DFT-HSE06 predicts that Ga$_2$PdV [P4/mmm, tetragonal] has a Debye temperature (elastic) of 365.8 K.

DFT-r2SCAN predicts that AlCu$_2$InO$_4$ [C2/m, monoclinic] has a Debye temperature (elastic) of 461.1 K.

DFT-r2SCAN predicts that CsF$_6$Rb$_2$Rh [R$\bar{3}$, rhombohedral] has a Debye temperature (elastic) of 147.8 K.

DFT-PBEsol gives MgS$_5$Se$_3$Zn$_7$ [P3m1, trigonal] a Debye temperature (elastic) of 311.2 K.

DFT-PBEsol predicts that Ga$_4$S$_2$Se$_3$ [C2/m, monoclinic] has a Debye temperature (elastic) of 304.7 K.

DFT-HSE06 predicts that Lu$_2$O$_6$TiZn [R$\bar{3}$, rhombohedral] has a Debye temperature (elastic) of 417.7 K.

DFT-PBEsol predicts that AgCu$_2$Sn [Ama2, orthorhombic] has a Debye temperature (elastic) of 255.7 K.

DFT-PBEsol gives Sc3IrGaAl2Ge2 [Amm2] a Debye temperature (elastic) of 444.9 K.

DFT-PBEsol predicts that BaGeSrZn [R3m, rhombohedral] has a Debye temperature (elastic) of 184.5 K.

DFT-PBEsol gives C$_4$CaN$_4$PbS$_4$ [C2, monoclinic] a Debye temperature (elastic) of 283.4 K.

HSE12s predicts that AuGaNi$_2$ [P4/mmm, tetragonal] has a Debye temperature (elastic) of 349.4 K.

PET-OMAD-S (machine-learned potential) predicts that Ga3AlPSb3 [Pmm2] has a Debye temperature (elastic) of 268.1 K.

DFT-HSE06 gives TiTa2C2 [Immm] a Debye temperature (elastic) of 476.1 K.

DFT-PBEsol gives AgBaLa$_2$ [P4mm, tetragonal] a Debye temperature (elastic) of 152.9 K.

DFT-PBEsol predicts that CaMg3O4 [Cmmm] has a Debye temperature (elastic) of 816.5 K.

DFT-PBEsol predicts that LaPdSi [P$\bar{6}$m2, hexagonal] has a Debye temperature (elastic) of 222.6 K.

DFT-r2SCAN gives AlMgRh$_2$ [P4/mmm, tetragonal] a Debye temperature (elastic) of 496.4 K.

DFT-PBEsol predicts that InLa$_2$Te [Cmcm, orthorhombic] has a Debye temperature (elastic) of 205.3 K.

MACE-MPA-0 (machine-learned potential) gives InAl6P7 [Imm2] a Debye temperature (elastic) of 472.4 K.

DFT-PBEsol predicts that AgCu2Ga [P4/mmm] has a Debye temperature (elastic) of 276.7 K.

SG4 predicts that CsInTe2 [I-4m2] has a Debye temperature (elastic) of 147.0 K.

PET-MAD-S 1.6+D3(BJ) (machine-learned potential) gives GaIn$_3$Sb$_4$ [Pm, monoclinic] a Debye temperature (elastic) of 204.6 K.

DFT-r2SCAN gives Ti2Ga3N5 [Imm2] a Debye temperature (elastic) of 587.6 K.

AM05 gives AlZn$_3$ [Cmmm, orthorhombic] a Debye temperature (elastic) of 359.1 K.